DFT results

PBE predicts that Ga3O6Sc (Cm, #8) has a lowest zone-center optical phonon frequency (negative if imaginary) of 84.97 cm-1.
PBE gives CoCuSi4 (R-3m, #166) (under biaxial strain of +4.5% in the (0001) plane) a density of states within about 0.2 eV of the Fermi energy of 0.329 states/eV per atom, a ΔE vs. the undeformed cell of 40.40 meV atom⁻¹ and an average of the two in-plane principal stresses (tension taken as positive) of 9.707 GPa.
HSE06@PBE gives STeW (P63mc, #186) a calculated bandgap of 0.87 eV.
mBJ predicts that smithsonite (ZnCO3) (R-3c) (+3% biaxial strain in the (10-10) plane) has a calculated bandgap of 5.93 eV.
PBE predicts that Al5B2P7 (Imm2, #44) (under biaxial strain of +1.5% in the (001) plane) has an electron effective mass m* of 0.36 m₀.
PBE predicts that Ag3Zn (Pm-3m) (on the lattice of Pt3Zn) has a density of states within about 0.2 eV of the Fermi energy of 0.257 states/eV per atom and an avg. Fermi velocity vF of 12.32 10⁵ m/s.
PBE gives CuInLi2 (Fm-3m, #225) a bulk modulus of 44 GPa.
PBE gives InGa2AlO6 (R3) (R3 order with 23% unlike pairs) an energy relative to the R3 ordering with 54% unlike pairs of 1.944 meV atom⁻¹.
LDA predicts that AlNi2O6Sb (R3, #146) (under biaxial strain of +2% in the (0001) plane) has a largest local spin magnetic moment μ_spin of 1.421 Bohr magnetons.
PBE gives GeN2OSi (Cm, #8) a V/N of 13.2 Å3/atom.
PBE predicts that Cu3Mn3P2Sb (P-6, #174) (remark: not the ground state) has a density of 7.124 g/cm³, a mean NN distance of 2.418 Å, a length of lattice vector a of 6.341 Å, a unit-cell parameter c of 3.609 Å and an average distance from the Cu site to its 12 nearest neighbors of 2.687 Å.
r²SCAN gives Cu2InScO4 (P312) (remark: doubtful: it includes the strain energy of another functional's geometry) an E_f of -1.97 eV atom⁻¹.